Simulation summary

hexagonal cadmium telluride, +1% axial strain along [0001] at fixed cross-section / PBEsol / strain energy 0.552 meV atom⁻¹ / tension-positive uniaxial stress 0.710 GPa
calcium zinc silicide CaZnSi$_{2}$ (space group R-3m, rhombohedral) / r²SCAN-L / average v$_{F}$ 6.765 10⁵ m/s